## In5GaTe8 (I-4), +3% uniaxial strain along [001]
r2SCAN results
N(E) within ~0.4 eV of EF: 0.301 states/eV per atom
E(ε) − E(0): 2.446 meV per atom
σ (uniaxial, tension positive): 0.752 GPa

## orthorhombic Zr2TiCrN4 (Imma)
r2SCAN results
N(E) within ~0.4 eV of EF: 0.389 states/eV per atom
near-EF spin polarization: 5.29 %
max. atomic spin moment ms: 2.533 Bohr magnetons